Computed values

formula  space group  case  theory  remark  result
Ba2TlNbO6  I4/m, tetragonal  point defect Hg_Tl, 1 of 4 replaced  MACE-MPA-0 (machine-learned potential)  -  substitutional energy 1.28 eV
ZrCu2In  -  (110) film, about 9 Å thick, with Ag for the outermost Cu  DFT (PBEsol)  -  theoretical band gap 0.00 eV
Sr2CaAg2Al7  C2/m, monoclinic  point defect Cd_Al (6-fold site), 1 of 21 replaced  r2SCAN meta-GGA  -  a-axis length 9.906 Å; unit-cell edge length b 5.720 Å; cell parameter along the c axis 9.699 Å; average nearest-neighbor distance at the 6-coordinate dopant site 2.955 Å; atomic volume change ΔΩ/Ω0 0.755 %
ScZrBi  I4/mmm, tetragonal  point defect Ta_Zr, 1 of 10 replaced  optB88-vdW  doubtful: it includes the strain energy of another functional's geometry  substitutional energy 0.98 eV
Ga4BAs3Sb2  R3m, rhombohedral  point defect H_i^{×}, periodic cell with 40 atoms  r2SCAN meta-GGA  -  largest displacement magnitude among host-lattice atoms 0.640 Å
SrY2Te4  Cmcm, orthorhombic  (0 1 0) facet, slab thickness = 14.2 Å  r2SCAN meta-GGA  -  VBM depth below vacuum 5.33 eV
SnSiGe2  Pm, monoclinic  point defect Ge_Sn^{×} (next to 3 Ge and 1 Sn), 32-atom host supercell, chemical potentials taken from the elemental phases  HSE06 hybrid DFT  doubtful: it includes the strain energy of another functional's geometry  E_f -0.15 eV
CsBi2F7  Cmmm, orthorhombic  (1 0 0) facet, slab thickness = 3.6 Å  HSE06 hybrid DFT  -  theoretical band gap 5.21 eV
NbW6Mo5  Immm, orthorhombic  (0 0 1) facet, slab thickness = 13.4 Å  DFT-LDA  doubtful  N(E) within ~0.2 eV of EF 0.668 states/eV per atom
CaYAl2Si2  C2/m, monoclinic  -  SevenNet-0 (machine-learned potential)  -  bulk elastic modulus 57 GPa
Na2ThAg2Se4  C2/m, monoclinic  (0 0 1) facet, slab thickness = 13.9 Å  vdW-DF2  doubtful: it includes the strain energy of another functional's geometry  γ_surf 0.28 J m⁻²
AcCuF6  R-3m  (11-20) surface, 10.7 Å film  DFT (PBEsol)  -  maximum atom-resolved spin moment 1.068 μB
V2Al3  -  film, in (100) orientation,, ≈9-Å-thick layer, film plane {310} in the underlying cubic frame, outermost Al exchanged for Sn  DFT (PBEsol)  -  N(E) within ~0.2 eV of EF 0.854 states/eV per atom; spin polarisation in the vicinity of the Fermi level 8.01 %; maximum atom-resolved spin moment 0.623 μB
Ba2Ga2SnGeSb6  Pm, monoclinic  -  MS2  -  N(E) within ~0.4 eV of EF 0.214 states/eV per atom
ScTiRh  P4/nmm  Au substituting for Rh, 1 in 8  DFT (PBEsol)  -  N(E) within ~0.4 eV of EF 1.018 states/eV per atom
NbPtSi  Pnma, orthorhombic  (0 0 1) facet, slab thickness = 14.7 Å  r2SCAN meta-GGA  -  theoretical band gap 0.00 eV